{"compound": "amorphous indium gallium oxide with an atomic In:Ga ratio of 1:5", "system": "Ga atom (bonded to 5 O; 3.63 Å from the defect) at interstitial H (charge +1; as a hydroxyl; nearest metals Ga at 2.4 Å, Ga at 2.6 Å, Ga at 2.7 Å, In at 2.8 Å and In at 2.9 Å)", "method": "LAK on r2SCAN geometries", "remark": "such values missed their lab check; a learned potential made the glass", "quadrupole coupling C_Q of ⁷¹Ga [MHz]": 8.7}